Simulation summary

DFT-LDA predicts that ScY2AlO6 (R3) (lattice parameters set to ScIn2AlO6 values) has a computed smallest valence-to-conduction band gap at the same k-point of 4.625 eV.
GFN1-xTB (tight binding) gives GaAl3As4 (Amm2) ((100) in-plane biaxial strain of +2.4%) an atomic volume of 22.9 Å³/atom.